Simulation summary

formula & symmetry & theory & remark & ΔE$_{mix}$ vs. Im$\bar{3}$m Mo and Im$\bar{3}$m Ru [meV per atom] \\
\hline
cubic Mo$_{3}$Ru & No. 225 & GGA-PBE & doubtful: the cell and its end members may not have kept one structure & 13.75 \\